{"formula": "PdAl", "sg": "P213, #198", "case": "Pt_{Pd}, substituted fraction x = 1/16", "xc": "AM05", "density of states within about 0.4 eV of the Fermi energy [states/eV per atom]": 0.272}
{"formula": "fluorite-type platinum dialuminide", "case": "Ge_{Pt}, substituted fraction x = 1/16", "xc": "r2SCAN", "density of states within about 0.4 eV of the Fermi energy [states/eV per atom]": 0.350}